DFT results

Compound, Space group, Case, Theory, Remark, Result
BaLaO, #129, -, PBEsol, doubtful: it relaxed to a cell whose proportions differ from the given one's by over 8%, DOS within ~0.2 eV of EF 1.512 states/eV per atom; GH 10.37 GPa; E_VRH 25.19 GPa; elastic stiffness coefficient c11 53.81 GPa; elastic stiffness coefficient c12 -0.40 GPa; elastic stiffness coefficient c13 7.83 GPa
ZrSi₂O₆, #8, in the ZrTi₂O₆ lattice, PBEsol, without LO-TO splitting, ω_max(Γ) 739 cm-1